When InAl3N4 in P3m1, trigonal is calculated with PET-OMat-S+D3(BJ) (machine-learned potential), the V/N is 12 A^3/atom. We ran DFT-PBE on TiSn3S8 in R-3m, rhombohedral and found that its V/N is 24 A^3/atom. When GeSi2N4 in Pm (-1% biaxial strain in the (100) plane) is calculated with PET-OMat-S (machine-learned potential), the strain energy is 2.921 meV atom⁻¹ and the avg. in-plane stress (+ = tension) is -4.168 GPa. When TaWAl6 in P4/mmm is calculated with EAM (force field), the C44 is 48.46 GPa. When Ca6SnGeO2 in P4/mmm, tetragonal is calculated with SevenNet-l3i5 (machine-learned potential), the modulus of rigidity (Hill average) is 33.76 GPa, the VRH Young's modulus is 85.10 GPa, the C11 is 106.3 GPa, the C12 is 31.69 GPa, the C13 is 39.04 GPa and the C33 is 100.3 GPa. We ran HSEsol on MnS (manganous sulfide) in Fm-3m, cubic (remark: not the ground state) and found that its net spin moment is 2.5 μB/atom. When Sc5GaN6 in C2/m, monoclinic is calculated with DFT-PBEsol (remark: without LO-TO splitting), the top zone-centre optical mode is 664 cm-1. We ran DFT-PBEsol on AlNbO4 (aluminum orthoniobate) in Imm2, orthorhombic ((001) in-plane biaxial strain of +3%) and found that its V/N is 17 A^3/atom. We ran revPBE on AuInSe2 in P3m1 and found that its density of electronic states g(E) within roughly 0.2 eV on either side of the Fermi level is 0.188 states/eV per atom. When Cd2SiO4 (cadmium orthosilicate) in I4/mmm, tetragonal is calculated with SevenNet-l3i5 (machine-learned potential), the ΔEf is -1.5 eV atom⁻¹. When AlGa5P6 in Cm is calculated with SevenNet-l3i5 (machine-learned potential), the ΔEf is -0.5 eV atom⁻¹. When Pb2HfNbO6 in P4/mmm, tetragonal is calculated with DFT-PBE, the density of states at the Fermi level is 0.401 states/eV per atom.